Computed values

crystal, symmetry, functional, remark, result
LuTe5, P4/nmm, r2SCAN+rVV10, -, "spin polarisation of the current, negative for the minority spin 0.0 %; root-mean-square Fermi velocity 12.57 10⁵ m/s; lowest plasma frequency of any direction 0.53 eV; resistivity times mean free path 14.5 10⁻¹⁶ Ω m²; resistivity times mean free path, along the best axis 9.7 10⁻¹⁶ Ω m²; highest plasma frequency of any direction 8.50 eV"
monoclinic SbO(OH), #4, r2SCAN+D4, -, net magnetic moment 0.00 μB per atom
monoclinic rubidium metazirconate (Rb₂ZrO₃), #12, DFT (r2SCAN), -, volume 17.0 Å³ per atom
tetragonal LiGeBO₄, #82, "r2SCAN, static, by perturbation theory", -, powder-averaged static d 1.57 pm/V; largest static d for like polarisations 2.14 pm/V
hexagonal HfReSi, #189, DFT (r2SCAN), -, formation energy -0.84 eV per atom
monoclinic Li₂BiO₂(OH), #11, r2SCAN with spin-orbit coupling, -, spin splitting at the valence edge in r2SCAN 0.000 meV; Rashba coefficient of the valence edge in r2SCAN 0.00 eV Å; spin splitting at the conduction edge in r2SCAN 0.000 meV; Rashba coefficient of the conduction edge in r2SCAN 0.00 eV Å; valley splitting of the valence edge in r2SCAN 0.000 meV
monoclinic La₃ScO₆, #14, hybrid DFT (HSE06), without LO-TO splitting, highest zone-center phonon frequency 613 cm⁻¹
tetragonal Zr₃Si₂, #127, DFT (r2SCAN), -, width of the hyperbolic range of photon energy 0.00 eV; chroma C* 5; lightness L* 75; redness a* 0.00; yellowness b* 5; least plasma energy over polarisations 3.40 eV
trigonal Bi₂Te, #164, DFT (LDA), -, formation energy -0.12 eV per atom
tetragonal AlPBr₄Cl₄, #115, r2SCAN+D4, -, volume 30.0 Å³ per atom
NbSe2Br2, P-1, r2SCAN+rVV10, -, mean electron effective mass 1.34 electron masses
rhombohedral LaDyAl₂O₆, #155, DFT (r2SCAN), -, formation energy -3.62 eV per atom